Computed values

crystal, space group, system, method, remark, result
Hf₃VCo₄Si₄, Pm, -, SevenNet-0 (machine-learned potential), -, volume 13.9 A^3/atom
rhombohedral lanthanum gallium oxide, R3̄c, "Eu replacing La, 25% Eu doping", DFT (PBEsol), -, a 5.506 Å; unit-cell edge length c 13.22 Å; mean dopant–neighbour distance over the 3 closest atoms 2.325 Å; relative change in mean atomic volume -0.994 %
AgNCO, P21/m, "Cd substituting for Ag, 1 in 8", r²SCAN+D3(BJ), -, a 3.352 Å; length of lattice vector b 6.274 Å; unit-cell edge length c 5.734 Å; mean dopant–neighbour distance over the 2 closest atoms 2.227 Å; relative change in mean atomic volume -2.276 %
CdZn3S2Te2, P3m1, "(11-20) surface, 6.2 Å film", hybrid DFT (HSE06), -, mean nearest-neighbour distance 2.438 Å; geometric slab thickness excluding atomic radii 4.745 Å; minimum atomic pair distance r_min 2.258 Å
Ba₂Sr₄N₃H₃, C2/m, -, DFT (PBEsol), doubtful, hole effective mass mh* harmonically averaged over directions 1.471 m_e
Mo₂VSe₂Te₄, P3m1, "Bi replacing Se (site 1 of 2), sublattice concentration 1/8", TM, doubtful: it includes the strain energy of another functional's geometry, ΔE_sub 1.82 eV
YHSe₂, -, "neutral Se vacancy (3-fold site) in a sheet, calculated in a cell of 32 atoms", DFT-LDA, doubtful, IP 6.12 eV
Pb₂CdSe₂Te(101̄0) slab, P3̄m1, 11.1 Å thin film, WC, -, computed electronic band gap 0.65 eV
GdRu₄Sn₆(100) slab, I4̄2m, 10.2 Å thin film, hybrid DFT (HSE06), -, computed electronic band gap 0.00 eV
YAgS₂, P4̄2₁m, "neutral Y vacancy, 32-atom cell, chemical potentials of the pure elements", MACE-MPA-0+D3(BJ) (machine-learned potential), -, E_form 7.70 eV
Mo₂CrIr₅, Amm2, "neutral Mo on the Ir site (site 2 of 3), calculated in a cell of 32 atoms", DFT (PBEsol), -, "near-Fermi-level density of states (DOS, window half-width ≈ 0.4 eV) 0.731 states/eV per atom"
MnGa2O4, Fd-3m, -, BEEF-vdW, not the ground state; doubtful, hole effective mass mh* harmonically averaged over directions 0.915 m_e